formula, space group, functional, energy relative to the fluorite phase [meV/atom]
monoclinic ZrO2, -, DFT (r2SCAN), -56.18
rutile HfO2, P42/mnm, SCAN, -49.03